Calculated properties

Calculations on Al incorporated on the Fe sublattice in cubic HfTaFe4 in F-43m, cubic (1 in 16) with HSE06 hybrid DFT yield a DOS near E_F (about ±0.4 eV) of 0.419 states/eV per atom, a spin polarisation in the vicinity of the Fermi level of 32.44 % and a highest spin moment of any atom of 2.877 Bohr magnetons. With r2SCAN+SOC, we obtain for the neutral Rh vacancy in tetragonal TiRh2Al in I4/mmm, tetragonal (32-atom cell) a DOS near E_F (about ±0.4 eV) of 0.358 states/eV per atom. Calculations on O incorporated on the N sublattice (site 3 of 3) in rhombohedral Ti4VC2N3 in R3m, rhombohedral (1 in 12) with SOGGA11 yield a DOS near E_F (about ±0.4 eV) of 0.394 states/eV per atom. Calculations on monoclinic Sc8As3Se4 in C2/m, monoclinic with HSEsol yield a DOS near E_F (about ±0.4 eV) of 0.368 states/eV per atom. Calculations on the neutral Mg vacancy (next to 4 Ga and 8 Mg) in tetragonal Mg6GaSn in P4/mmm, tetragonal (32-atom cell) with vdW-DF3-opt1 yield a DOS near E_F (about ±0.4 eV) of 0.390 states/eV per atom. Calculations on ZrTaCo4 in F-43m with DFT-LDA (remark: doubtful: the average over energy may be far from the value at the Fermi level itself, and can even change the other way) yield a DOS near E_F (about ±0.4 eV) of 1.333 states/eV per atom. With DFT-LDA, we obtain for Ga incorporated on the Al sublattice (next to 2 Co and 6 Ru) in orthorhombic Ru2CoAl3 in Fmmm, orthorhombic (1 in 12) a DOS near E_F (about ±0.4 eV) of 0.710 states/eV per atom. Calculations on orthorhombic BaGa2Si2 in Cmcm, orthorhombic with r2SCAN meta-GGA yield a DOS near E_F (about ±0.4 eV) of 0.156 states/eV per atom. With DFT (PBEsol), we obtain for Ge incorporated on the Si sublattice (site 2 of 3) in β′-Mg9Si5 (1 in 10) a DOS near E_F (about ±0.4 eV) of 0.130 states/eV per atom. Calculations on Pd substituting for Ni (site 2 of 3) in Mn2Pt3Ni5 in P4/mmm (20% Pd) with WC yield a DOS near E_F (about ±0.4 eV) of 1.200 states/eV per atom, a spin polarisation in the vicinity of the Fermi level of -12.33 %, a total spin moment per cell of 10.33 Bohr magnetons and a highest spin moment of any atom of 3.665 Bohr magnetons. Calculations on Au substituting for Zn in Y4Ag3Zn in P4/mmm (1 in 4) with DFT (PBEsol) yield a DOS near E_F (about ±0.4 eV) of 0.847 states/eV per atom. Calculations on Ta2V3Mo in R-3m with OFR2 yield a DOS near E_F (about ±0.4 eV) of 0.769 states/eV per atom. Calculations on neutral antisite Cu on the Mg sublattice (next to 12 Cu, 1 In and 3 Mg) in monoclinic Mg3Cu8In in Cm, monoclinic (36-atom cell) with DFT (PBEsol) yield a DOS near E_F (about ±0.4 eV) of 0.385 states/eV per atom. Calculations on tetragonal Pt5SbSi in P4/mmm, tetragonal with rev-vdW-DF2 yield a DOS near E_F (about ±0.4 eV) of 0.458 states/eV per atom. With DFT (PBEsol), we obtain for rhombohedral FeGa in R-3m, rhombohedral a DOS near E_F (about ±0.4 eV) of 0.749 states/eV per atom, a spin polarisation in the vicinity of the Fermi level of -30.48 % and a highest spin moment of any atom of 2.064 Bohr magnetons. Calculations on MgSc3Au2 in P4/mmm with r2SCAN meta-GGA yield a DOS near E_F (about ±0.4 eV) of 0.795 states/eV per atom. With vdW-DF-C09, we obtain for Cu3AsS4 in P-43m a DOS near E_F (about ±0.4 eV) of 0.391 states/eV per atom. With HSE06 hybrid DFT, we obtain for La incorporated on the Sc sublattice (14-fold site) in tetragonal Sc3VRu4 in P4/mmm, tetragonal (1 in 12) a DOS near E_F (about ±0.4 eV) of 0.329 states/eV per atom. Calculations on Mg3Y2Cu in P63/mmc with r2SCAN+SOC yield a DOS near E_F (about ±0.4 eV) of 0.935 states/eV per atom. Calculations on C incorporated on the N sublattice (next to 3 Nb and 3 Ta) in hexagonal HfTaNb4N6 in P-6m2, hexagonal (1 in 24) with DFT (PBEsol) yield a DOS near E_F (about ±0.4 eV) of 0.267 states/eV per atom. With DFT (PBEsol), we obtain for Ir incorporated on the Ru sublattice in tetragonal RuCoNi2Al4 in P4/mmm, tetragonal (1 in 4) a DOS near E_F (about ±0.4 eV) of 0.435 states/eV per atom, a spin polarisation in the vicinity of the Fermi level of -3.47 %, a total spin moment per cell of 2.269 Bohr magnetons and a highest spin moment of any atom of 0.485 Bohr magnetons. With r2SCAN meta-GGA, we obtain for neutral C in an interstitial position in cubic NiGe2 in Fm-3m, cubic (24-atom cell) a DOS near E_F (about ±0.4 eV) of 0.381 states/eV per atom. With MS-PBEl, we obtain for neutral antisite Pt on the Rh sublattice in orthorhombic RhPt5In2 in Pbam, orthorhombic (32-atom cell) a DOS near E_F (about ±0.4 eV) of 0.704 states/eV per atom. With rSCAN, we obtain for ScRhPtZn in F-43m a DOS near E_F (about ±0.4 eV) of 0.422 states/eV per atom.